{"formula": "Li₂AgBiCl₆", "sg": "R3", "case": "neutral point defect Bi_Li (site 2 of 2), supercell size: 30 atoms, reference: pure elements", "xc": "r2SCAN", "defect formation energy [eV]": 3.81}